Computed values

At the LDA level, Ge4STe3 (Pm) (+4.5% biaxial strain in the (010) plane) shows an average in-plane normal stress (+ tensile, − compressive) of 2.422 GPa. At the GGA-PBEsol level, ErReAg4 (F-43m, no. 216) shows a magnetic moment per atom of 0.5 μ_B/atom. According to PW91, GeSiO4 (C2221, no. 20) has an electron band mass of 0.64 m_e. At the GGA-PBEsol level, BaCaSb4 (Pm, no. 6) ((001)-plane biaxial strain: +0.8%) (remark: doubtful) shows a density of states N(E) averaged over approximately EF ± 0.2 eV of 0.258 states/eV per atom. According to MACE-MPA-0+D3(BJ) (machine-learned potential), InScO3 (R3c, no. 161) has a volume of 12 Å³ per atom. At the r²SCAN level, TiCl2 (P-3m1, no. 164) (under 1 GPa) shows a calculated electronic band gap of 0.0 eV. At the LDA level, Li3PSeS3 (Aem2, no. 39) shows a directional harmonic mean hole mass ⟨1/mh*⟩⁻¹ of 1.200 m_e. According to PET-OMAD-S (machine-learned potential), ZrSi2N4 (Cc, no. 9) has a volume of 11 Å³ per atom. According to HSE06@PBE, In6WO12 (R-3, no. 148) (ε_[1-100] = -1%, uniaxial) has a calculated electronic band gap of 3.6 eV. According to SevenNet-l3i5 (machine-learned potential), CdHg3Zn2S6 (P3m1, no. 156) has a ΔEf of -0.4 eV/atom. According to GGA-PBE, BaAl2ZrO6 (R32, no. 155) has a ρ_calc of 5.606 g/cc, a mean distance to the closest neighbouring atom of 2.017 Å, a lattice parameter along the a axis of 5.401 Å, a c-axis lattice parameter of 13.31 Å and an average distance from the Ba site to its 3 nearest neighbors of 2.523 Å. According to GGA-PBEsol, BiCu3S3 (R-3) has a lattice parameter along the a axis of 6.670 Å, a c-axis lattice parameter of 19.68 Å, a ρ_calc of 6.516 g/cc, a mean distance to the closest neighbouring atom of 2.392 Å, a distance from bismuth to the closest atom in its first coordination shell of 2.831 Å and a distance from bismuth to the furthest atom in its first coordination sphere of 2.832 Å. In experiments on BiCu3S3 (wittichenite, P212121), the density is 6.19 g/cm³ (calculated from X-ray cell). At the GGA-PBEsol level, fcc Sn shows a density of states N(E) averaged over approximately EF ± 0.2 eV of 0.531 states/eV per atom and an average Fermi velocity of 15.07 10⁵ m/s. At the HSE06@PBE level, BaB2S4 (Cc, no. 9) ((100)-plane biaxial strain: +2.4%) shows a calculated electronic band gap of 3.6 eV. According to LDA, Ti2ZrS3Se3 (P3m1, no. 156) (ε_[1-100] = +4.5%, uniaxial) (remark: doubtful) has a density of states N(E) averaged over approximately EF ± 0.2 eV of 0.221 states/eV per atom. At the GGA-PBEsol level, tetragonal PbTiO3 (P4mm) (+1.2% biaxial strain in the (100) plane) shows a softest optical mode frequency at q = 0 (negative if unstable) of 87.11 cm⁻¹, an average ε∞ of 7.056 and a polarization-averaged long-wavelength refractive index of 2.656. In experiments on unstrained PbTiO3 (P4mm), the electronic permittivity is 6.25. In experiments on unstrained PbTiO3 (tetragonal, P4mm), the refractive index is 2.75 (at 589 nm). According to GGA-PBE, ZrTi3O8 (Cmmm, no. 65) ((010)-plane biaxial strain: -0.8%) (remark: doubtful) has an electron band mass of 1.02 m_e. At the GFN1-xTB (tight binding) level, Ga3AlAs4 (Amm2, no. 38) (under 6 GPa) shows a volume of 22 Å³ per atom. At the r2SCAN+rVV10 level, TiMo3S8 (P-6m2, no. 187) ((0001)-plane biaxial strain: -1%) shows a calculated electronic band gap of 0.0 eV. According to GGA-PBEsol, a 2D sheet of MoSeTe (strained +3% along both in-plane axes) has an E_strain of 21.64 meV/atom and an average in-plane stress (tensile positive) of 3.360 N/m. At the GGA-PBE level, CrMoN2 (P3m1, no. 156) (ε_[1-100] = -3%, uniaxial) shows an average lateral strain of 0.696 %. At the PET-MAD-S 1.6 (machine-learned potential) level, Ti3Sn (Pm-3m) shows a volume of 18 Å³ per atom. According to GGA-PBEsol, In2GaPAs2 (Cm, no. 8) (ε_[001] = -1%, uniaxial) has an E_strain of 0.743 meV/atom and a longitudinal stress in uniaxial tension (+) or compression (−) of -0.913 GPa. At the SCAN level, GeSe (P63/mmc) (remark: doubtful: it includes the strain energy of another functional's geometry) shows an E − E_rocksalt of 81.38 meV/atom.